Simulation summary

| Compound | Space group | Method | Result | measured |
|---|---|---|---|---|
| CaEuFe4Si4 | Cmmm, No. 65 | HSE06 | magnetic moment per atom 1.83 μB per atom | - |
| FeNi2 | Pnma, No. 62 | GGA-PBEsol | volumetric mass density 8.982 g cm⁻³; average nearest-neighbor distance ⟨dNN⟩ 2.450 angstrom; a 4.950 angstrom; b-axis lattice constant 3.483 angstrom; length of lattice vector c 7.430 angstrom; ⟨dNN⟩ (Ni site, 12-fold coordination) 2.471 angstrom | FeNi2 (awaruite, Pm-3m): density = 8.1 g/cm³ (natural mineral, specific gravity, minor Co, S and SiO2) |